Simulation summary

We ran PBEsol+U+V on Cu5FeSc6O13 (space group P-6m2, No. 187) (element: Fe) and found that its mean Hubbard parameter U from linear-response calculations is 6.35 eV, its mean linear-response V (metal–ligand) is 1.32 eV and its d-projected weight at the valence-band maximum (VBM) within PBEsol+U+V is 77 %. When LiBa4MnW2O12 (space group P3m1, No. 156) (element: Mn) is calculated with PBEsol+U+V, the mean Hubbard parameter U from linear-response calculations is 6.90 eV, the mean linear-response V (metal–ligand) is 1.22 eV and the d-projected weight at the valence-band maximum (VBM) within PBEsol+U+V is 12 %. When YMnSiO5 (space group C2/c) (element: Mn) is calculated with PBEsol+U+V, the mean Hubbard parameter U from linear-response calculations is 7.08 eV, the mean linear-response V (metal–ligand) is 1.14 eV and the d-projected weight at the valence-band maximum (VBM) within PBEsol+U+V is 12 %. When Mo2O3 (space group Pbcn, No. 60) (element: Mo) is calculated with PBEsol+U+V, the mean Hubbard parameter U from linear-response calculations is 4.53 eV, the mean linear-response V (metal–ligand) is 0.90 eV and the d-projected weight at the valence-band maximum (VBM) within PBEsol+U+V is 65 %.